1. atomic hydrogen incorporated interstitially just below the Al-terminated (100) facet of NiAl, 1.5 × 10¹⁴ H atoms/cm², most stable position down to a depth of 2.15 Å: r²SCAN+rVV10 on rescaled rev-vdW-DF2 geometries (remark: the same calculation in rev-vdW-DF2 missed its lab check on pure metals) E_rel with respect to H_ads 1.40 eV
2. subsurface interstitial H under the Si/Ti-terminated TiSi(210) surface, axes b < c < a, the most weakly bound atom of an adsorbed layer of 10.3 H atoms/nm² (10 per cell), with the others left on the surface, most stable site up to 2.15 Å deep: BEEF-vdW on rescaled rev-vdW-DF2 geometries (remark: the same calculation in rev-vdW-DF2 missed its lab check on pure metals) E_rel with respect to H_ads 0.08 eV
3. interstitial hydrogen just below the molybdenum (111) surface, hydrogen overlayer of 15.5 atoms/nm² (8 per cell), most loosely bound atom at its most stable interstitial site 2.15–4.3 Å deep, others left adsorbed: RPBE on rescaled rev-vdW-DF2 geometries (remark: the same calculation in rev-vdW-DF2 missed its lab check on pure metals) E_rel with respect to H_ads 0.80 eV
4. ferromagnetic Co(0001) with subsurface interstitial H, H coverage 10.5 atoms/nm² (5 per cell), most weakly bound atom at its most stable subsurface site within 2.15 Å of the surface, the rest staying adsorbed: r²SCAN+rVV10 on rescaled rev-vdW-DF2 geometries (remark: the same calculation in rev-vdW-DF2 missed its lab check on pure metals) E_rel with respect to H_ads 0.66 eV